First-principles data

* PH3 adsorbed on bare β-Ga2O3(010), coverage 0.73 per nm², intact: r2SCAN+rVV10 (remark: the surface is metastable, as it has a lower form) shortest bond from adsorbate P to surface Ga 2.42 Å, largest change in P-H bond length on adsorption -0.020 Å
* PH3 adsorbate on a clean In0.5Ga0.5As(110) substrate, molecular adsorption, coverage 0.69 nm⁻²: r2SCAN+rVV10 (remark: the alloy is an ordered stand-in) shortest bond from adsorbate P to surface Ga 2.49 Å, largest change in P-H bond length on adsorption -0.011 Å